Simulation summary

- wurtzite AlN [P63mc], B on Al's site next to Ge on Al's site, charge 0, spin 1/2, about C1 symmetry, nucleus: Al with 4 N at 1.85 to 1.90 Å, 3.24 Å from the atom with the most spin: PBEsol on HSE06 geometries (remark: this charge is never the stable one; the isotropic part lacks core polarization) isotropic ²⁷Al hyperfine coupling a 43.2 MHz, axial ²⁷Al hyperfine coupling b (A∥ = a + 2b) 2.61 MHz
- interstitial Si near the interface of HfO2/SiO2 on Si(001), 1.7 Å into the amorphous SiO2 from interface 2, the first interface of SiO2 with HfO2, bonded to 2 O at charge +2, bonded to 3 O + 1 Si at charge 0: DFT-HSE06 (remark: one site in one model) net spin moment (charge state +2) 0.00 μB, length of the Si atom's shortest bond, to O (charge state +2) 1.691 Å, intrinsic atomic orbital (IAO) charge of the Si atom (charge state +2) 0.94 e
- third intermediate (INT3) in the aqueous HF cleavage of the Si-N bond of SiF3-N(CH3)2, a cluster model of SiCN, 3 further explicit waters, etchant at 1 mol/L, associative path; at this point: adduct: ωB97M-V/SMD//B3LYP-D4 Si-N Wiberg bond order (bond to the leaving group) 0.43, intrinsic atomic orbital charge on the central Si 1.97 e, intrinsic atomic orbital charge on the leaving N -0.48 e, Si-O Wiberg bond order (new bond) 0.40
- amorphous In-Ga oxide (In:Ga = 2:1), In atom (bonded to 6 O; 3.43 Å from the defect) at interstitial H (charge -1; as a hydroxyl; nearest metals In at 2.6 Å, In at 2.6 Å, In at 2.8 Å, In at 2.9 Å and In at 3.3 Å): LAK on r2SCAN geometries (remark: such values missed their lab check, which had only other elements; a learned potential made the glass; metals trap two of the electrons, and in HSE06 such forms are almost never as stable as charge +1) quadrupole coupling C_Q of ¹¹⁵In 280 MHz
- Nb at the Σ5 (310)[001] symmetric tilt grain boundary in fcc Rh, substituting on the most compressed Rh site, one solute atom per 0.91 nm²: DFT-r2SCAN (remark: this method missed its lab check) segregation energy from a substitutional site in bulk Rh (negative if bound) -0.23 eV
- a-InZnO (In:Zn = 2:1), O atom (bonded to 3 In and 1 Zn; 2.80 Å from the defect) at an O vacancy (charge +2; the missing O was bonded to 3 In; nearest metals In at 2.3 Å, In at 2.3 Å, In at 2.4 Å, Zn at 3.1 Å and In at 3.6 Å): HSE06 on r2SCAN geometries (remark: such values missed their lab check; a learned potential made the glass) quadrupole coupling C_Q of ¹⁷O 2.87 MHz
- substitutional bismuth on an tungsten site in a-W4N, unweighted average over sites: RPBE on r2SCAN geometries (remark: not checked against measurements; a learned potential made the glass; only 1 site gave a value; sites were chosen for an easy hop of the host's atom) barrier to hop into a neighbouring W vacancy 0.28 eV, activation energy of the vacancy hop relative to W's own (barrier difference less binding) -2.34 eV
- amorphous Ta54N36O10 (a-Ta54N36O10), amorphized by a melt-quench cycle: DFT-PBEsol (remark: a learned potential made the glass) shortest distance from O to the nearest O 2.23 Å, shortest distance from O to the nearest N 2.43 Å, shortest distance from O to the nearest Ta 1.90 Å, shortest distance from N to the nearest N 2.45 Å, shortest distance from N to the nearest Ta 1.87 Å, shortest distance from Ta to the nearest Ta 2.57 Å
- pre-reaction complex of the gas-phase protolysis MoOF4 + H2O2 → MoO(OOH)F3 + HF, singlet state: r2SCAN-D4//ωB97X-D3(BJ) (remark: not checked against measurements) enthalpy at 298 K relative to the separated reactants -60.7 kJ/mol
- HfZrO4 [Pc], W on Hf's site next to interstitial H, net spin 0 μB at charge +3 and 1 μB at charge +2: DD-r2SCAN (remark: the pair isn't bound at some charges; such values missed their lab check) relaxation energy (charge +3, from the geometry of charge +2) 1.02 eV, Huang Rhys factor (charge +3, from the geometry of charge +2) 22, effective phonon energy (charge +3, along the +3/+2 configuration coordinate) 40 meV, relaxation energy (charge +2, from the geometry of charge +3) 1.03 eV, Huang Rhys factor (charge +2, from the geometry of charge +3) 23, effective phonon energy (charge +2, along the +3/+2 configuration coordinate) 39 meV
- uncoated rutile-phase GeO2(110), ordered monolayer of the amine C6H7N (R-NH2 → RNH2*, R = phenyl), grafting density 4.2 molecules/nm², 3 per simulation cell: r2SCAN+rVV10 on rev-vdW-DF2 geometries (remark: this kind of calculation missed its lab check; sensitive to the slab's thickness; such changes were mostly too negative; not every molecule is bonded to the surface) change in work function on coating (the step in the vacuum level, with no band bending) -2.47 eV
- bare Si0.5Ge0.5(100) slab with surface dimers buckled in a p(2 × 2) pattern, F atom (in F3Si; bonded to Si; one of 3 alike) of reacted SiF4 (split into F3Si (on Ge) and F (on Si)), adsorption density 0.82 nm⁻²: r2SCAN ΔSCF on r2SCAN+rVV10 geometries (remark: its lab check passed, but had no case like this; one random arrangement of the alloy; other products may be lower) core-level F 1s binding energy (from the vacuum level of the adsorbate-free surface, calibrated to one measured line) 691.70 eV
- bare Si(100), with buckled dimers (p(2×2)), band of the Si-Cl stretch of Cl bonded to Si (one mode per cell) at the reacting site after the step HfCl4 → HfCl3* + Cl*, 1.2 nm² cell: rev-vdW-DF2 (remark: the product may have lower forms) harmonic wavenumber 503 cm-1
- a-GaZnO (Ga:Zn = 1:1), O atom (bonded to 2 Ga and 1 Zn at 1.84 to 1.97 Å), quenched structure 7, no defects: DFT-r2SCAN (remark: such values missed their lab check; a learned potential made the glass) quadrupole coupling C_Q of ¹⁷O 4.54 MHz, field-gradient asymmetry η 0.57
- bare InP(110) facet, reaction AlMe3 → AlMe2* + Me* (dissociative adsorption), 1.47 nm² supercell: r2SCAN+rVV10 Al-P distance at the transition state (a bond that the reaction forms) 2.34 Å, C-In distance at the transition state (a bond that the reaction forms) 2.22 Å, Al-C distance at the transition state (a bond that the reaction breaks) 2.79 Å, lower bound on the transition state's imaginary frequency 59 cm-1
- a-InZnO (In:Zn = 5:1), O atom (bonded to 3 In; 3.73 Å from the defect) at interstitial H (charge -1; as a hydroxyl; nearest metals Zn at 2.2 Å, In at 2.3 Å, In at 2.6 Å, In at 2.8 Å and In at 3.4 Å): DFT-r2SCAN (remark: such values missed their lab check; a learned potential made the glass; it may ionize in a larger cell; metals trap two of the electrons, and in HSE06 such forms are almost never as stable as charge +1) quadrupole coupling C_Q of ¹⁷O 4.57 MHz, field-gradient asymmetry η 0.66
- bare Ag(111), ordered monolayer of the alkyne C8H6 (R-C≡CH → RCC* + ½ H2, R = phenyl): rev-vdW-DF2 (remark: not checked against measurements; a small difference, which magnifies errors) reaction energy per added molecule (on going from 3.47 to 3.97 per nm², negative if favourable) -1.0 eV, reaction energy per added molecule (on going from 3.97 to 4.63 per nm², negative if favourable) -0.8 eV
- bond cleavage in IrCl(CO)3* yielding Ir(CO)3* and Cl* on the Al/Ir-terminated (110) facet of IrAl decorated with Ir adatoms at 15.6 nm⁻², supercell area of 1.02 nm²: harmonic transition-state theory on RPBE//rev-vdW-DF2 (remark: may be too fast, as any rise to the separated fragments isn't counted) log10 of the reaction probability per collision from the gas (300 °C) 0.0
- hydroxylated MgO(111), with 13.1 bridging OH per nm², after replacing 6.6 OH per nm² by Br, 0.92 nm² cell: RPBE//r2SCAN+rVV10 (remark: a rebuilt layer, which a real surface needn't reach) shift of the vacuum level from the unmodified surface (against the potential deep in the slab) 4.30 eV
- gallium(III) phosphide, nearest-neighbor N_P–V_P pair, charge +1, C1 symmetry, local vibrational mode: the highest of 3, mainly a stretch of Ga-N: HSE06 at r2SCAN's lattice harmonic wavenumber (64-site cell, one k-point) 568 cm-1
- Cl-covered Ge(001)-2×1, reaction GeCl2(g) + Cl* → GeCl3* (insertion in a surface bond) at a surface Ge atom, 2.56 nm² cell: RPBE//r2SCAN+rVV10 (remark: not checked against measurements) activation barrier (from the adsorbed state) 0.97 eV, transition-state energy (relative to the separated reactants) 1.13 eV, reverse barrier 0.62 eV, overall barrier (largest rise from any state to a later one) 1.13 eV
- a-Ga2O3, Ga atom (bonded to 5 O at 1.86 to 2.04 Å), quenched structure 5, no defects: HSE06 on r2SCAN geometries (remark: such values missed their lab check; a learned potential made the glass) quadrupole coupling C_Q of ⁷¹Ga -13.4 MHz
- a-InGaO (In:Ga = 1:2), Ga atom (bonded to 4 O; 3.66 Å from the defect) at an O vacancy (charge +2; the missing O was bonded to 3 Ga; nearest metals Ga at 2.2 Å, Ga at 2.6 Å, Ga at 2.6 Å, Ga at 3.1 Å and Ga at 3.2 Å): LAK on r2SCAN geometries (remark: such values missed their lab check; a learned potential made the glass; includes a lasting rearrangement of the glass) quadrupole coupling C_Q of ⁷¹Ga 33.1 MHz
- an O vacancy near the interface of SiO2 on Si(111), 2.4 Å into the amorphous SiO2 from interface 1, at a site bonded to 2 Si: TASK (remark: one site in one model; the carrier is trapped on other atoms nearby; its rebonding leaves an atom further out short of a bond; the same calculation in HSE06 missed its lab check) effective correlation energy U (charge +1) -1.38 eV
- reaction of PtCl2(CO)2 with CH3SH to form Pt(CH3S)Cl(CO)2 and HCl in the gas phase: r2SCAN-D4//ωB97X-D3(BJ) (remark: the same calculation in ωB97M-V missed its lab check on transition metals' reaction enthalpies) reaction enthalpy at 298 K -5.7 kJ/mol
- Ga migration along the Ti-terminated Rh(111)/TiN(111) coincidence interface, 16:13 heterointerface supercell, azimuthal angle 13.9°, misfit strain of -0.4% and -0.4% accommodated in TiN: DFT-r2SCAN (remark: this method missed its lab check; an idealized interface; metastable, as the host can rebuild around the defect) migration barrier of the pair of substitutional Ga and a vacancy on Rh sites (along [-101]) 1.71 eV, migration barrier of the pair of substitutional Ga and a vacancy on Rh sites (along [1-21]) 1.71 eV
- reaction Ru(C2H5)Cp(CO)2* → Ru(CH3CH)Cp(CO)2* + H* on C2H5-precovered Ru(10-15) (4.1 nm⁻²), supercell area of 1.69 nm²: harmonic transition-state theory on RPBE//rev-vdW-DF2 (remark: may be too fast, as any rise to the separated fragments isn't counted; the reactant is unbound in this method, so this means little) log10 of the forward rate constant in s⁻¹ (200 °C) 12.7, log10 of the forward rate constant in s⁻¹ (300 °C) 12.8, log10 of the forward rate constant in s⁻¹ (400 °C) 12.9
- hafnium orthosilicate [I41/amd, #141], vanadium incorporated on the Hf sublattice, lowest-energy configuration for each charge state: DFT-HSE06 (remark: not checked against measurements) transition level above valence band (0/-1) 2.53 eV, pressure coefficient of the transition level's height above the valence band (0/-1) 35 meV/GPa, pressure coefficient of the transition level's depth below the conduction band (0/-1) -11 meV/GPa
- ScAl [Pm-3m, #221], freestanding 0.77-nm-diameter nanowire oriented along the [111] direction, 14-atom Al7Sc7 repeat unit: RPBE on rescaled r2SCAN geometries (remark: this method missed its lab check on elements' work functions; partly reconstructed from the ideal cut) work function 3.44 eV
- clean wurtzite ZnO(10-10), ordered monolayer of the thiol C11H24OS (R-SH → RS* + H*, R = 11-hydroxyundecyl, H* on a surface anion): r2SCAN+rVV10 on rev-vdW-DF2 geometries (remark: not checked against measurements; a small difference, which magnifies errors) reaction energy per added molecule (on going from 2.98 to 3.98 per nm², negative if favourable) -2.8 eV, reaction energy per added molecule (on going from 3.98 to 4.47 per nm², negative if favourable) -2.5 eV
- α-Al2O3 [R-3c], N on O's site next to a vacancy of O, net spin 1 μB at charge 0 and 0 μB at charge -1: DFT-HSE06 (remark: such values missed their lab check) emission width at 0 K (electron capture at charge 0) 0.73 eV, emission width at 0 K (hole capture at charge -1) 0.76 eV
- carbon [Fd-3m, #227], nearest-neighbor B_C–S_C pair, lowest-energy configuration for each charge state: DD-r2SCAN lowest principal value of the elastic dipole (positive if it expands the crystal) (charge +1, Fermi level at the valence band top) 24.7 eV, middle principal value of the elastic dipole (positive if it expands the crystal) (charge +1, Fermi level at the valence band top) 26.5 eV, highest principal value of the elastic dipole (positive if it expands the crystal) (charge +1, Fermi level at the valence band top) 26.5 eV